First-principles data

With PBEsol, we obtain for rutile ruthenium dioxide (-1.2% biaxial strain parallel to (001)) a perpendicular strain ε⊥ along the (001) normal of 0.904 %.

Calculations on Fe (iron) (space group I4/mmm) (+2% biaxial strain parallel to (001)) with PBE yield a perpendicular strain ε⊥ along the (001) normal of -1.540 %.

With PBE, we obtain for ordered Ga₀.₂Al₀.₈P (space group I-4m2) (-1% biaxial strain parallel to (001)) a perpendicular strain ε⊥ along the (001) normal of 0.945 %.

Calculations on IrCo2Cu2Al10 (space group P4mm) (+1% biaxial strain in the (001) plane) with PBEsol (remark: doubtful) yield a perpendicular strain ε⊥ along the (001) normal of -0.561 %.

Calculations on Mn1 Zn3 (space group P4/mmm) (+1.6% biaxial strain parallel to (001)) with PBEsol yield a perpendicular strain ε⊥ along the (001) normal of -1.752 %.

With PBEsol, we obtain for IrMn (space group P4/mmm) (-1.2% biaxial strain in the (001) plane) a perpendicular strain ε⊥ along the (001) normal of 0.995 %.

Calculations on Fe2 Si3 (space group P-4c2) (+2.25% biaxial strain parallel to (001)) with PBEsol yield a perpendicular strain ε⊥ along the (001) normal of -1.556 %.

Calculations on Ag1 La1 Pb5 (space group P4/mmm) (+0.75% biaxial strain parallel to (001)) with PBEsol yield a perpendicular strain ε⊥ along the (001) normal of -1.094 %.

With r2SCAN, we obtain for Au1 Se2 Tl1 (space group I-4m2) (+1% biaxial strain parallel to (001)) a perpendicular strain ε⊥ along the (001) normal of -1.363 %.

With r2SCAN, we obtain for AgAuF₄ (silver tetrafluoroaurate) (space group I4/mcm) (-2% biaxial strain parallel to (001)) a perpendicular strain ε⊥ along the (001) normal of 2.328 %.

Calculations on Ca2 Pb3 Sn3 (space group P-4m2) (+0.75% biaxial strain parallel to (001)) with PBEsol yield a perpendicular strain ε⊥ along the (001) normal of -0.859 %.

With PBEsol, we obtain for HfZr3O8 (space group P-4m2) (-3% biaxial strain in the (001) plane) a perpendicular strain ε⊥ along the (001) normal of 1.543 %.

Calculations on CoNi4Si10 (space group I4/mmm) (+2% biaxial strain in the (001) plane) with PBE yield a perpendicular strain ε⊥ along the (001) normal of -2.714 %.

With PBEsol, we obtain for ordered PbZr₀.₅Ti₀.₅O₃ (space group I4/m) (+1.2% biaxial strain parallel to (001)) a perpendicular strain ε⊥ along the (001) normal of -0.884 %.

With r2SCAN, we obtain for As2 Ga1 In6 P5 (space group I4mm) (+0.8% biaxial strain parallel to (001)) a perpendicular strain ε⊥ along the (001) normal of -1.519 %.

Calculations on Hg2STe (space group P-4m2) (+0.5% biaxial strain in the (001) plane) with r2SCAN yield a perpendicular strain ε⊥ along the (001) normal of -0.737 %.

Calculations on Ag1 Al4 Cu11 (space group P-4m2) (+1% biaxial strain parallel to (001)) with PBE yield a perpendicular strain ε⊥ along the (001) normal of -1.440 %.

Calculations on ordered Hg₀.₂₅Zn₀.₇₅S (space group P-4m2) (+1.2% biaxial strain parallel to (001)) with PBEsol yield a perpendicular strain ε⊥ along the (001) normal of -1.538 %.

With r2SCAN, we obtain for ordered Zr₀.₂Ti₀.₈N (space group I4/m) (-1% biaxial strain parallel to (001)) a perpendicular strain ε⊥ along the (001) normal of 0.426 %.

With PBEsol, we obtain for cassiterite (tin dioxide) (+2% biaxial strain parallel to (001)) a perpendicular strain ε⊥ along the (001) normal of -1.308 %.

Calculations on CuIn5Se8 (space group P-42m) (-1% biaxial strain in the (001) plane) with PBEsol yield a perpendicular strain ε⊥ along the (001) normal of 1.054 %.

Calculations on ordered W₀.₇₅Mo₀.₂₅O₃ (space group P4) (+1% biaxial strain parallel to (001)) with PBEsol yield a perpendicular strain ε⊥ along the (001) normal of -0.240 %.

Calculations on HfZrGe2O8 (space group I-4) (+1.5% biaxial strain in the (001) plane) with PBEsol yield a perpendicular strain ε⊥ along the (001) normal of -1.201 %.

Calculations on O6 Pb1 Sr1 Zr2 (space group I-42m) (-1.5% biaxial strain parallel to (001)) with PBEsol yield a perpendicular strain ε⊥ along the (001) normal of 0.961 %.

Calculations on half-Heusler DyPtBi (+0.5% biaxial strain parallel to (001)) with PBE (remark: doubtful: the cells may be in different spin or electronic states, so their differences needn't come from the stated change) yield a perpendicular strain ε⊥ along the (001) normal of -0.476 %.

With PBE, we obtain for Fe2Co2N (space group P4/mmm) (-3.6% biaxial strain in the (001) plane) a perpendicular strain ε⊥ along the (001) normal of 2.470 %.

With PBE, we obtain for ZrAgZnC2 (space group I-4m2) (-2.4% biaxial strain in the (001) plane) a perpendicular strain ε⊥ along the (001) normal of 1.746 %.

With PBE+D3(BJ), we obtain for WSe₃ (tungsten triselenide) (space group P4/mbm) (-0.75% biaxial strain parallel to (001)) a perpendicular strain ε⊥ along the (001) normal of 0.313 %.

With PBE, we obtain for Pb3 S2 Se1 (space group I4/mmm) (+2.4% biaxial strain parallel to (001)) a perpendicular strain ε⊥ along the (001) normal of -0.580 %.

With PBE, we obtain for Al4 Ir2 Ni1 Rh1 (space group P4mm) (+2.25% biaxial strain parallel to (001)) a perpendicular strain ε⊥ along the (001) normal of -2.682 %.

With PBEsol, we obtain for Al2 As4 B1 Ga1 (space group P-42m) (+1.2% biaxial strain parallel to (001)) a perpendicular strain ε⊥ along the (001) normal of -1.043 %.

Calculations on Ge1 Si1 W1 (space group I4mm) (-3% biaxial strain parallel to (001)) with PBEsol yield a perpendicular strain ε⊥ along the (001) normal of 1.580 %.